First-principles data

crystal, space group, case, functional, longitudinal elastic modulus (AMSET input) [GPa]
monoclinic Tl₂Cu₂HfS₄, "C2/m, monoclinic", -, strained cells' stresses (r2SCAN), 80
tetragonal Sr₃Ga₂O₆, "I4/mmm, tetragonal", -, strained cells' stresses (r2SCAN), 208
monoclinic Ag₂Ga₂SeS₃, "C2, monoclinic", -, strained cells' stresses (r2SCAN+rVV10), 87
triclinic FeSi₄P₄, "P1, triclinic", -, strained cells' stresses (r2SCAN), 254
tetragonal CuGa₃P₂Se₂, "P4̄m2, tetragonal", "temperature: 600, bands: hse06, carriers: holes, doping: 19", strained cells' stresses (r2SCAN), 137
hexagonal sodium phosphide, "P6₃/mmc, hexagonal", -, strained cells' stresses (r2SCAN+rVV10), 51
orthorhombic Ba₂ZnS₃, "Pnma, orthorhombic", -, strained cells' stresses (r2SCAN+rVV10), 88
Ga4Te3, Pnnm, -, strained cells' stresses (r2SCAN+rVV10), 69
Tl2CdSnTe4, I-42m, -, strained cells' stresses (r2SCAN+rVV10), 46
HgBeSe2, I-42d, -, strained cells' stresses (r2SCAN), 103
monoclinic lanthanum(III) molybdate, "C2/c, monoclinic", -, strained cells' stresses (r2SCAN+U), 98
tetragonal Mg₃CdTe₄, "P4̄m2, tetragonal", -, strained cells' stresses (r2SCAN+rVV10), 57
hexagonal antiperovskite Ba₃BiN, -, -, strained cells' stresses (r2SCAN), 46
tetragonal HgZnTe₂, "P4̄m2, tetragonal", -, strained cells' stresses (r2SCAN+rVV10), 71
Cu2BeSnSe4, I-4, -, strained cells' stresses (r2SCAN), 110
trigonal InGeTe₃, "P3̄1m, trigonal", -, strained cells' stresses (r2SCAN+rVV10), 47
Bi2GeTe4, R-3m, -, strained cells' stresses (r2SCAN+rVV10), 62
tetragonal Hg₂Cd₂ZnTe₅, "I4̄m2, tetragonal", -, strained cells' stresses (r2SCAN+rVV10), 65
orthorhombic BiInTe, "Pnma, orthorhombic", -, strained cells' stresses (r2SCAN+rVV10), 45
monoclinic W₂SbAs₃O₁₂, "Pm, monoclinic", "temperature: 900, bands: hse06, carriers: electrons, doping: 19", strained cells' stresses (r2SCAN), 118
orthorhombic Cd₂SeS, "Pna2₁, orthorhombic", "temperature: 600, bands: hse06, carriers: electrons, doping: 19", strained cells' stresses (r2SCAN), 77
cubic copper vanadium telluride, "P4̄3m, cubic", -, strained cells' stresses (r2SCAN), 61
2H-SnS2, P-3m1, -, strained cells' stresses (r2SCAN+rVV10), 66
IrTe6I3, R-3c, "temperature: 600, bands: hse06, carriers: holes, doping: 19", strained cells' stresses (r2SCAN+rVV10), 33
tetragonal AgCuAl₂S₄, "I4̄2m, tetragonal", -, strained cells' stresses (r2SCAN), 118
cubic barium zirconate, "Pm3̄m, cubic", -, strained cells' stresses (r2SCAN), 298
tetragonal Cu₂HgSiS₄, "I4̄2m, tetragonal", "temperature: 600, carriers: holes, doping: 19", r2SCAN, 121
CsGaS₂-mC16, -, -, strained cells' stresses (r2SCAN), 27
orthorhombic bismuth oxysulfide, "Pnnm, orthorhombic", -, strained cells' stresses (r2SCAN+rVV10), 102
monoclinic Bi₂CuSe₃Cl, "C2/m, monoclinic", "temperature: 900, bands: hse06, carriers: electrons, doping: 19", strained cells' stresses (r2SCAN+rVV10), 55
orthorhombic AuAsS, "Pca2₁, orthorhombic", -, strained cells' stresses (r2SCAN+D4), 70
ilmenite-type CuVO₃, "R3̄, rhombohedral", -, strained cells' stresses (r2SCAN), 218